Calculated properties

| crystal | symmetry | system | functional | result |
|---|---|---|---|---|
| Hf4Zr3Ti3Rh2 | R-3m | (1+1) SL | GGA-PBEsol | energy of formation -0.26 eV/atom |
| Zr2TeSeS2 | P2/m | (2+2) SL | vdW-DF3-opt1 | energy of formation -1.42 eV/atom |
| USb2O6 | C2/m | - | r2SCAN+D3(BJ) | hole mass (harmonic mean over directions) 0.944 m_e |
| alpha′-Ag3In | - | - | SG4 | energy of formation -0.06 eV/atom |